Calculated properties

r2SCAN+rVV10 with HSE06 band edges predicts that interstitial Si in SiAs4Se8 (F-43m) (in the growth that favours it most) (remark: further charges may be stable) has a defect formation energy E^f for a mid-gap Fermi level of 2.29 eV.